Computed values

formula  system  functional  remark  (+1/-1) charge transition level above the a-Si₃N₄ VBM [eV]
an N vacancy near the interface of SiO2 on Si3N4  0.7 Å into the amorphous Si3N4 from interface 1, at a site bonded to 3 Si  HISS  one site in one model; the defect moves or rebonds away from this site; the same calculation in HSE06 missed its lab check  3.76